{"compound": "Ba2CuAl", "space_group": "#38", "method": "r2SCAN", "unscreened plasma energy of free electrons [eV]": 2.44, "least unscreened plasma energy over polarisations [eV]": 1.82, "lowest plasmon [eV]": 8.10, "plasmonic quality −ε1/ε2 at 633 nm": 0.02, "sunlight absorbed by an opaque piece [%]": 48, "daylight through a 10 nm film [%]": 32}
{"compound": "Ce(TeO3)2", "space_group": "#14", "method": "r2SCAN", "mean Bader charge (Ce) [e]": 2.50, "mean Bader charge (Te) [e]": 2.39, "mean Bader charge (O) [e]": -1.21}
{"compound": "dysprosium orthochromite", "space_group": "#62", "method": "r²SCAN+U shifted to the HSE06 gap", "remark": "4f levels left out", "onset of direct absorption at 1 per μm [eV]": 4.67, "calculated onset above band gap [eV]": 0.25, "onset of direct absorption at 10 per μm [eV]": 5.27, "direct absorption at 589 nm [per μm]": 0.00, "efficiency of an ideal solar cell 0.5 μm thick by direct absorption [%]": 0.0}
{"compound": "La2Au3Zn4In", "space_group": "#115", "method": "r2SCAN", "plasma frequency [eV]": 4.62, "rms Fermi velocity [×10⁵ m/s]": 5.22, "resistivity times mean free path [×10⁻¹⁶ Ω m²]": 12.7, "lowest plasma frequency [eV]": 3.01, "highest plasma frequency [eV]": 5.24, "resistivity times mean free path along best axis [×10⁻¹⁶ Ω m²]": 9.85}